DFT results

At the SevenNet-l3i5 (machine-learned potential) level, orthorhombic Ge2Pb2SSeTe2 (space group Pmm2) (remark: doubtful: the cell and its end members may not have kept one structure) shows a Pb$_{4}$SSeTe$_{2}$–Ge$_{4}$SSeTe$_{2}$ mixing energy (Pmm2 endmembers as reference) of 31.97 meV/atom.